{"formula": "interstitial Cu at the (11-21) twin boundary in WC-type TaN", "case": "one solute atom per 0.66 nm²", "xc": "RPBE", "remark": "not checked against measurements", "segregation energy from an interstitial site in bulk TaN (negative if bound) (most stable site) [eV]": -3.77}